First-principles data

Formula; Symmetry; Functional; Remark; E_f [eV per atom]
Na3InP2; #72; MACE-MPA-0 (machine-learned potential); -; -0.36
Co3NiSi4; #146; DFT-LDA; -; -0.72
Fe6Ga2C; P4/mmm; r2SCAN meta-GGA; -; 0.00
SrPtSi3; #107; HSE06 hybrid DFT; -; -0.69
CaCdSn; #186; RPA@r2SCAN; doubtful: it includes the strain energy of another functional's geometry; -0.53
NaFeI4; #82; HSE06 hybrid DFT; "not the ground state; doubtful: it includes the strain energy of another functional's geometry"; -0.84
Ta2VIr3Rh3Zn3; Imm2; MACE-MPA-0 (machine-learned potential); -; -0.54
ZrTaSi; #139; PET-MAD-S 1.6 (machine-learned potential); -; -0.76
Ta3W2; #139; HSE06 hybrid DFT; doubtful: it includes the strain energy of another functional's geometry; -0.08
ZnSnSbP; #9; DFT-LDA; -; -0.09
KSrRhH6; #216; r2SCAN meta-GGA; -; -0.57
TiMo2Al2; #127; mBEEF; -; -0.26
Sc3AlN; #194; MACE-MPA-0 (machine-learned potential); -; -0.99
FrCsAgScCl6; F-43m; r2SCAN meta-GGA; -; -2.10
Cu3TaTe4; P-43m; r2SCAN meta-GGA; -; -0.33
Zr5C2N3; #187; r2SCAN meta-GGA; -; -1.07
AlInGa2As3Sb; #38; PET-OMat-S+D3(BJ) (machine-learned potential); -; -0.18
Ti4CuAgAl6; #12; rev-vdW-DF2; doubtful: it includes the strain energy of another functional's geometry; -0.37
CaYIr2; P4/mmm; DFT-LDA; doubtful: it includes the strain energy of another functional's geometry; -0.47
Ba4SrAu2S7O; Cm; MACE-MPA-0 (machine-learned potential); -; -1.42
KPN2; Fd-3m; RPA@r2SCAN; -; -0.52
In6PAs3Sb2; P-4m2; DFT-LDA; doubtful: it includes the strain energy of another functional's geometry; -0.13
Ca4TaNbAs6; #5; r2SCAN meta-GGA; -; -0.93
Sn2MnTe4; C2/m; HSE06 hybrid DFT; doubtful: it relaxed to a cell whose proportions differ from the given one's by over 8%; -0.32
Rb2Mg2PBi; #99; DFT-LDA; -; -0.61
Sc2Ni2Pb; #71; r2SCAN meta-GGA; -; -0.44
LaPtPdIn; R3m; DFT-LDA; doubtful: it includes the strain energy of another functional's geometry; -0.81
ZrSc3Mo6Cr2; #160; AM05; doubtful: it includes the strain energy of another functional's geometry; 0.03
Ge2SnTe4; C2/m; MS1; -; -0.07
YVIr2Al; #119; BEEF-vdW; -; -0.72
K4GaBr5; I4; r2SCAN meta-GGA; -; -1.78
ScTiW; #74; r2SCAN meta-GGA; -; 0.17